HSE06 predicts that Ca3Ge3V2O12 (Ia-3d) has a calculated least direct gap of 3.29 eV and a calculated band gap with spin-orbit coupling of 3.29 eV.
HSE06 gives Cu2MgSiTeS3 (Cm) a calculated least direct gap of 2.22 eV.
HSE06 gives Ag4Bi2O5 (Pnna) a calculated least direct gap of 2.91 eV.
HSE06 gives SrGe(BO3)2 (R-3) a calculated least direct gap of 6.87 eV, a density of 4.26 g/cm³ and an energy above competing phases of 26 meV/atom.
HSE06 gives BeZnGe2As4 (I-4) a calculated least direct gap of 1.59 eV.
r2SCAN+rVV10 gives ordered CaTe0.75Se0.25 (P-4m2) a calculated least direct gap of 2.94 eV.
HSE06 gives Ba4Nb2O9 (P-3c1) a calculated least direct gap of 4.98 eV.
HSE06 predicts that Bi3InTa4O16 (P2) has a calculated least direct gap of 4.27 eV, a density of 8.82 g/cm³ and an energy above competing phases of 55 meV/atom.